Calculated properties

Q: What does r2SCAN give for MgZrN2 (magnesium zirconium nitride) in No. 166 ((0001) in-plane biaxial strain of -2%)?
A: The total energy per atom referenced to zero strain is 16.05 meV atom⁻¹ and the mean in-plane stress σ∥ (positive = tensile) is -11.35 GPa.

Q: What does PBEsol give for chalcopyrite zinc germanium nitride ((001) in-plane biaxial strain of -0.5%)?
A: The total energy per atom referenced to zero strain is 0.540 meV atom⁻¹ and the mean in-plane stress σ∥ (positive = tensile) is -1.172 GPa.

Q: What does r2SCAN give for Y4Te3S4 in No. 12 ([100]–[010] shear strain: +2.4%)?
A: The total energy per atom referenced to zero strain is 1.202 meV atom⁻¹ and the tangential stress is 0.574 GPa.

Task: estimate the PET-OMAD-S+D3(BJ) (machine-learned potential) result for Sr3Al2O6 (tristrontium aluminate) in No. 139 ((001) in-plane biaxial strain of -0.8%).
Answer: total energy per atom referenced to zero strain 1.686 meV atom⁻¹ and mean in-plane stress σ∥ (positive = tensile) -2.766 GPa